An O atom (bonded to 1 In, 2 Ga and 1 Zn; 2.96 Å from the defect) at an O vacancy (charge +2; the missing O was bonded to 1 In, 1 Ga and 1 Zn; nearest metals In at 2.6 Å, Zn at 2.7 Å, Zn at 2.8 Å, Ga at 2.9 Å and In at 3.1 Å) in amorphous phase of InGaZnO4 (270 K/ps quench) was studied in LAK on r2SCAN geometries (remark: such values missed their lab check; a learned potential made the glass; includes a lasting rearrangement of the glass), where its quadrupole coupling C_Q of ¹⁷O equals -2.38 MHz.